## alpha-cristobalite SiO2 (101) surface, single silanol coverage 4.9 /nm², reaction O-InMe2* + H2O → O-InMe(OH)* + CH4 (co-reactant's ligand exchange; following O-H* + InMe3 → O-InMe2* + CH4; the grafted In is bonded to one O and one OH of the surface), surface cell area 1.63 nm²
RPBE//r²SCAN+rVV10 results
remark: r2SCAN+rVV10 missed its lab check on barriers
activation energy with respect to the adsorbed reactant: 1.21 eV
transition-state energy relative to the separated reactants: 0.82 eV
ΔE‡_rev (adsorbed products): 1.66 eV

## a-Al2O3 slab with 7.2 surface OH per nm², reaction OctPO3H2 → C8H18O3P* + H* (by O-H scission; OctPO3H2 = octylphosphonic acid), 2.22 nm² surface unit cell
ωB97M-V//r²SCAN+rVV10 results
remark: r2SCAN+rVV10 missed its lab check on barriers; includes a surface proton's move; one patch of a glass that a learned potential made; other bonds change too; the slab has a lower form
energy barrier with respect to the adsorbed state: 0.66 eV

## (111) facet of CaF2, ligand transfer F* + Si(CH3)4 → CH3* + SiF(CH3)3, which hands CH3 to a top Ca atom (originally bonded to 7 F), surface unit cell of 1.52 nm²
RPBE//r²SCAN+rVV10 results
remark: r2SCAN+rVV10 missed its lab check on barriers; a lower path may exist
reaction barrier with respect to the adsorbed reactant: 2.84 eV
transition-state energy relative to the separated reactants: 3.07 eV
barrier for the reverse step, starting from the adsorbed products: 1.03 eV
overall activation barrier including product desorption (maximum energy increase from any state to a subsequent one): 3.07 eV

## Si(100)-(2×1):Cl with one Cl on each dimer atom, etch step Cl2(g) → Cl (held as an anion, near the surface but with no covalent bond to it) + Cl (on a further Si and a further Si), with the surface's Si-Si parted (the first reaction of Cl2 near the Ge-Si back bond of (*Si)2(*SiCl)GeCl; Ge in place of the reacting Si atom), surface unit cell of 1.18 nm²
HSE06-D3(BJ)//r²SCAN+rVV10 results
remark: r2SCAN+rVV10 missed its lab check on barriers; another bond may react more easily
reaction barrier with respect to the adsorbed reactant: 0.99 eV
transition-state energy relative to the separated reactants: 0.79 eV
reverse barrier: 0.31 eV
overall activation barrier (maximum energy increase from any state to a subsequent one): 0.99 eV

## β-Si3N4(0001) with 6.0 NH2 and 6.0 NH per nm², etch step (*N)2(*NH)SiF + MeOH(g) → (*N)2SiF(OCH3)···*NH2 (MeOH adding across the Si-N back bond (to *NH)), 1.50 nm² cell
ωB97M-V//r²SCAN+rVV10 with a CCSD(T) cluster correction results
remark: r2SCAN+rVV10 missed its lab check on barriers
reaction barrier with respect to the adsorbed reactant: 2.07 eV
transition-state energy relative to the separated reactants: 1.60 eV
reverse barrier: 0.92 eV

## H-containing amorphous SiOCN (11 at.% H, simulated as Si40O40N18C10H14), reaction Si-N + HCl → Si-Cl + H-N of one molecule with one Si-N bond, via the lowest-energy TS located among the bonds studied
PBE0-D3(BJ) on r²SCAN+rVV10 geometries results
remark: barely checked against measurements; the glass is a bond-switching model; probably about 0.2 eV too low, to judge by coupled cluster on molecules; the attacked bond doesn't fully break
energy barrier relative to the most stable pre-reaction complex at the bond: 0.08 eV

## amorphous HfO2 with 6.7 OH per nm², reaction [C6H6N]* + Hf(MeCp)2Me2 → Me* + [C6H6N]Hf(MeCp)2Me (Hf(MeCp)2Me2 = dimethylbis(methylcyclopentadienyl)hafnium) at a full inhibitor layer of aniline (bound by aniline + OH* → C6H6N* + H2O; 4.2 per nm²), 1.19 nm² cell
ωB97M-V//r²SCAN+rVV10 results
remark: not checked against measurements; a higher saddle may lie on the way; crowded by its periodic images; from a constrained structure, not a true saddle; one patch of a glass that a learned potential made
energy barrier with respect to the adsorbed state: 2.10 eV

## otherwise clean pseudomorphic Si0.5Ge0.5(001)-2×1 on Si (−2.0% in-plane strain), reaction SiH2CH3* → SiH(CH3)* + H* (decomposition of an adsorbed fragment; the group's H moves to a surface Si atom that is three or more bonds from its site, and its Si atom bonds to a surface Ge atom that is two bonds from its site) at the two atoms of one dimer (Si-SiH2CH3 and Si-H), surface cell area 2.36 nm²
r²SCAN+rVV10 results
remark: this method missed its lab check on barriers; a spin crossing wasn't calculated; a state with two lone dangling bonds may have a lower, spin-polarized form; a structure isn't fully relaxed; one random arrangement of the alloy
activation energy from the start of the reaction path: 0.99 eV
reverse barrier: 1.23 eV

## H-Ge(111) surface with each top Ge atom singly terminated, etch step (*Ge)3GeH + HF(g) → (*Ge)2GeHF + *GeH (HF breaking the Ge-Ge back bond), 1.25 nm² supercell
r²SCAN+rVV10 results
remark: this method missed its lab check on barriers
reaction barrier measured from the adsorbed initial state: 1.92 eV
transition-state energy relative to the separated reactants: 1.76 eV
reverse barrier: 1.18 eV

## H-covered GaN(0001), strained by −3.0% in its plane, reaction H* + H* → H2(g) (recombinative desorption) at two neighbouring top atoms (Ga-H and Ga-H), fractional H surface coverage 0.75, slab supercell with 0.99 nm² surface area per side
r²SCAN+rVV10 results
remark: this method missed its lab check on barriers
activation energy: 2.61 eV
ΔE‡_rev (adsorbed products): 0.41 eV

## tungsten (110) surface with an ordered (2×1) oxygen adlayer in three-fold hollows at half-monolayer coverage, reaction aniline → NHPh* + H* (by N-H scission, with the H going to the surface's O), 1.13 nm² surface unit cell
optB88-vdW//r²SCAN+rVV10 results
remark: r2SCAN+rVV10 missed its lab check on barriers
energy barrier with respect to the adsorbed state: 0.91 eV
transition-state energy relative to the separated reactants: -0.40 eV

## AlAs(110) clean surface, reaction AsH2C(CH3)3(g) → AsHC(CH3)3* + H* (dissociative adsorption; AsHC(CH3)3 goes to the Al atom and H to the As atom) at two bonded surface atoms (bare Al and bare As), surface cell area 1.36 nm²
HSE06-D3(BJ)//r²SCAN+rVV10 results
remark: r2SCAN+rVV10 missed its lab check on barriers
activation energy with respect to the adsorbed reactant: 1.29 eV
transition-state energy relative to the separated reactants: -0.12 eV
reverse barrier: 0.94 eV

## clean Ge0.875Sn0.125(001)-(2×1) surface, pseudomorphically strained to Ge (−1.9% strain), reaction GeH4(g) → GeH3* + H* (dissociative adsorption) at the two atoms of one dimer (bare Ge and bare Ge), surface cell area 2.56 nm²
RPBE//r²SCAN+rVV10 results
remark: r2SCAN+rVV10 missed its lab check on barriers; one random arrangement of the alloy
activation energy with respect to the adsorbed reactant: 0.63 eV
transition-state energy relative to the separated reactants: 0.78 eV
reverse barrier: 1.70 eV
effective energy barrier (largest climb from any state to any later state on the path): 0.78 eV

## bare TiN(100), reaction Mo(PhEt)2 → C16H19Mo* + H* (by C-H scission, on the surface's metal atoms; Mo(PhEt)2 = bis(ethylbenzene)molybdenum), 1.16 nm² cell
RPBE//r²SCAN+rVV10 results
remark: r2SCAN+rVV10 missed its lab check on barriers; crowded by its periodic images
energy barrier with respect to the adsorbed state: 1.72 eV

## m-ZrO2(-111) surface hydroxylated with 4.5 bridge-bonded OH per nm², reaction O-H* + SiCl4 → O-SiCl3* + HCl (first ligand exchange), surface cell area 1.33 nm²
rev-vdW-DF2//r²SCAN+rVV10 results
remark: r2SCAN+rVV10 missed its lab check on barriers; the products lie above the transition state; the saddle covers only part of the step
activation energy with respect to the adsorbed reactant: 0.55 eV
transition-state energy relative to the separated reactants: -1.02 eV
effective energy barrier including the desorption step (largest climb from any state to any later state): 0.58 eV

## bare (110) face of molybdenum, reaction MoO2Cl2 → MoO2Cl2* (between the inhibitors) at a full inhibitor layer of ethanol (bound by EtOH → C2H5O* + ½ H2; 5.9 per nm²), 1.54 nm² surface unit cell
optB88-vdW//r²SCAN+rVV10 results
remark: not checked against measurements; the adsorbed precursor is ionized, so this holds only at about one per cell; the inhibitors move aside, over an unknown barrier; the top may be a constrained point on the way into the layer
energy barrier with respect to the adsorbed state: 0.37 eV

## amorphous TiO2 with 4.1 OH per nm², carrying the product of O-H* + Ru(EtCp)2 → O-Ru(EtCp)* + EtCpH, reaction Ru(EtCp)* + H2 → RuH* + EtCpH, 1.46 nm² cell
rev-vdW-DF2//r²SCAN+rVV10 results
remark: not checked against measurements; a lower path may exist; includes a rearrangement of the surface; one patch of a glass that a learned potential made; the adsorbed molecule has a nearly broken bond; the saddle may be that of another motion
energy barrier with respect to the adsorbed state: 3.87 eV

## otherwise bare Si(001)-2×1 surface with a full top layer of As atoms, reaction 2 As (top layer) → As2(g) + a dimer vacancy (desorption of a group V dimer) at the two atoms of one dimer (bare As and bare As), surface cell area 2.36 nm²
RPBE//r²SCAN+rVV10 results
remark: not checked against measurements; for the first to leave a perfect terrace; its electronic state is in doubt; no saddle was found
activation energy: 5.42 eV

## bilayer-stepped 4H-SiC(0001), otherwise H-saturated, reaction Br* + H* → HBr(g) (recombinative desorption) at an atom of a step's edge and a top atom bonded to it (C-Br and Si-H), surface cell area 2.62 nm²
RPBE//r²SCAN+rVV10 results
remark: r2SCAN+rVV10 missed its lab check on barriers; a spin crossing wasn't calculated; a structure isn't fully relaxed; its electronic state is in doubt
activation energy: 1.93 eV